Simulation summary

Formula	Space group	Method	net magnetic moment μ [μB/atom]
La4Ga3Si	Pmm2, No. 25	r2SCAN	0.17
PdRuO4	Cmmm	r2SCAN	0.00
Mn3B	I-4, No. 82	r2SCAN	0.00
Pb2ZnCoO6	R3	r2SCAN+U	0.00
EuPtGe	P213	r2SCAN	2.32
CaMn3O6	Cmc21	r2SCAN+U	1.10
EuOsGeSi	P2_1/m, No. 11	r2SCAN	0.00
MnN	P6_3/mmc, No. 194	r2SCAN	0.00
MnFe3P2	Pm, No. 6	r2SCAN	1.36
MnRhIr2	I-4m2, No. 119	r2SCAN	0.00
PdPt2AuO6	Cmmm, No. 65	r2SCAN	0.00
Sr2Ni7	R-3m	r2SCAN	0.32
Ca6ZnSi2	Immm	r2SCAN	0.12
Y11Mn12C18	I-43m, No. 217	r2SCAN	0.07
Pd3AuO6	Cmmm, No. 65	r2SCAN	0.00
NpN2	Fm-3m, No. 225	r2SCAN	0.33
Sr4Fe3O10	P-1	r2SCAN+U	0.47
Sc4AuC2Bi	P-6m2	r2SCAN	0.09
Sc2ZrPd	P4/mmm, No. 123	r2SCAN	0.00
CrNiP2	P6_3/mmc, No. 194	r2SCAN	0.00
Y5In	P4/mmm, No. 123	r2SCAN	0.00
FeIr2	I4/mmm, No. 139	r2SCAN	0.00
CrRuPt2	P4/mmm, No. 123	r2SCAN	0.41
Sr6NiPt	P-31c, No. 163	r2SCAN	0.01
CaGd4O7	P-1, No. 2	r2SCAN	0.29
NbNiRuRh	Pmmm, No. 47	r2SCAN	0.06
Ti3Ge	I4/mmm, No. 139	r2SCAN	0.00
ZrNb3Co8	P3m1, No. 156	r2SCAN	1.01
KMnP3O9	R3	r2SCAN+U	0.00
CaMn2Ga9	P6/mmm	r2SCAN	0.00
Na2V3O7	P-3, No. 147	r2SCAN+U	0.25
Li2PaPuSe4	P2/m, No. 10	r2SCAN	0.88